When LiMoRuGa (F-43m) is calculated with r2SCAN, the average on-site IFC (Li) is 79 N/m, the average on-site IFC (Mo) is 234 N/m, the average on-site IFC (Ru) is 229 N/m and the average on-site IFC (Ga) is 143 N/m.
We ran r2SCAN+U on Sr5Mn5O13 (P4/m) and found that its average on-site IFC (Sr) is 119 N/m, its average on-site IFC (Mn) is 334 N/m and its average on-site IFC (O) is 167 N/m.